indium aluminum oxide (InAlO2) (P6_3/mmc); PET-OMAD-S (machine-learned potential); shear modulus (Hill average): 96.76 GPa; Young's modulus (Hill average): 241.8 GPa; elastic constant C11: 311.4 GPa; elastic constant C12: 112.3 GPa; elastic constant C13: 43.11 GPa; elastic constant C33: 429.6 GPa
HfMnGa intermetallic (I4mm); PET-OMat-S (machine-learned potential); shear modulus (Hill average): 63.29 GPa; Young's modulus (Hill average): 168.2 GPa; elastic constant C11: 236.6 GPa; elastic constant C12: 121.3 GPa; elastic constant C13: 134.7 GPa; elastic constant C33: 220.7 GPa
lanthanum lutetium tin nitride (La2LuSnN) (P4/mmm); PET-OMAD-S (machine-learned potential); shear modulus (Hill average): 23.22 GPa; Young's modulus (Hill average): 62.89 GPa; elastic constant C11: 130.3 GPa; elastic constant C12: 24.85 GPa; elastic constant C13: 47.57 GPa; elastic constant C33: 152.8 GPa
Ca2Sb2O7 (P-1); PET-OMat-S (machine-learned potential); shear modulus (Hill average): 30.06 GPa; Young's modulus (Hill average): 79.48 GPa; Poisson's ratio (Hill average): 0.322; longitudinal speed of sound in a polycrystal: 5.197 km/s; transverse speed of sound in a polycrystal: 2.664 km/s; elastic Debye temperature: 356.1 K